Simulation summary

We ran HISS on TiAu4 (space group I4/m) and found that its D(E) averaged from about 0.4 eV below to about 0.4 eV above E$_F$ is 0.439 states/eV per atom.